Ru in P63/mmc, cleavage through a sheet of Cu on Ru sites in the (0001) plane, 15.79 Cu per nm² or 1 per primitive cell of the plane, neutral cell, cut between atomic planes 2.13 Å apart by PBEsol on rescaled r2SCAN geometries (remark: the same calculation in r2SCAN missed its lab check) => change in the relaxed work of separation per Cu atom (its segregation energy from the crystal to the new surface, negative if it embrittles) -0.75 eV, relative change in the relaxed work of separation (from the pure crystal's) -31.8 %